| Formula | Symmetry | System | Method | Result |
|---|---|---|---|---|
| Li6O2(O2) | P3112 | - | DFT (r2SCAN) | V/N 9.0 Å³/atom |
| Ti10FeSb5 | I422 | - | DFT (r2SCAN) | shear modulus μ 66 GPa; Young's modulus E 168 GPa |
| Cs3FeI3Br2F | Pc | - | r2SCAN+U | V/N 42.0 Å³/atom |
| SbB2O3F3 | Cm | - | r2SCAN+rVV10 | V/N 10.7 Å³/atom |
| Zr3NbOs3Si2 | P-62m | - | DFT (r2SCAN) | crystal density 10.81 g/cm³; cohesive energy (E_coh) 7.04 eV/atom; Fermi-level density of states 0.601 per eV per atom |
| CuHf2O5 | P-1 | - | DFT (r2SCAN) | crystal density 9.05 g/cm³; cohesive energy (E_coh) 6.82 eV/atom |
| WFeSi | Pnma | non-spin-polarized | DFT (r2SCAN) | shear modulus μ 138 GPa; Young's modulus E 358 GPa |
| GaVO3 | R3c | - | r2SCAN+U | bulk modulus K 224 GPa |
| CoPd5Pb4Se2S2 | P-1 | - | DFT (r2SCAN) | V/N 21.0 Å³/atom |
| Ba2NiSeO6 | R-3m | - | r2SCAN+U | largest atomic magnetic moment 1.66 Bohr magnetons; saturation magnetization 0.00 T; energetic preference for ferromagnetism over the lowest-lying alternative ordering -20 meV per magnetic atom |
| Ni9Pt7 | R-3m | - | DFT (r2SCAN) | formation enthalpy -0.07 eV/atom |
| Zr3FeCo2N | Fd-3m | - | DFT (r2SCAN) | largest atomic magnetic moment 2.90 Bohr magnetons; saturation magnetization 0.52 T; magnitude of the spin polarisation P at the Fermi energy 17 %; energetic preference for ferromagnetism over the lowest-lying alternative ordering 152 meV per magnetic atom |